{"compound": "wurtzite aluminium nitride", "system": "osmium at the aluminum position, charge -1, spin 1, about C3v symmetry, nucleus: N with 4 Al at 1.86 to 1.90 Å, 4.79 Å from the atom with the most spin, mean of 6 alike", "method": "PBEsol on HSE06 geometries", "isotropic ¹⁴N hyperfine coupling a [MHz]": 1.76, "axial ¹⁴N hyperfine coupling b (A∥ = a + 2b) [MHz]": 0.25, "quadrupole coupling eQVzz/h of ¹⁴N [MHz]": -0.38, "net spin on the atom (in its Voronoi cell) [electrons]": 0.009}
{"compound": "amorphous In-Ga-Zn oxide (In:Ga:Zn = 2:1:3)", "system": "O atom (bonded to 3 In and 1 Zn; 3.36 Å from the defect) at an O vacancy (charge 0; the missing O was bonded to 2 In and 2 Zn; nearest metals In at 1.3 Å, Zn at 2.1 Å, In at 2.4 Å, Zn at 3.1 Å and Zn at 3.1 Å)", "method": "LAK on r2SCAN geometries", "remark": "such values missed their lab check; a learned potential made the glass", "quadrupole coupling C_Q of ¹⁷O [MHz]": 2.18}